formula	space group	system	method	remark	surface energy [J/m²]
half-Heusler NiMgSb	-	(110) surface plane, spin-unpolarized	DFT (r2SCAN)	-	1.10
Rh3Sc2Ca	P4/mmm, No. 123	(001) surface plane	DFT (r2SCAN)	-	1.19
AlSc2FeO6	P-6m2, No. 187	(0001) surface plane	r2SCAN+U	may be polar	1.53
ZnFeP2	P6_3/mmc, No. 194	(11-23) surface plane	DFT (r2SCAN)	-	0.73
Li7SbS2	Imm2, No. 44	(100) surface plane	r2SCAN+rVV10	-	0.68
Zn2Y7H10	I4/mmm, No. 139	(001) surface plane	DFT (r2SCAN)	-	1.47
As2O3	P321, No. 150	(20-21) surface plane	r2SCAN+rVV10	-	0.10
RuFe	Pm-3m, No. 221	(100) surface plane	DFT (r2SCAN)	-	2.76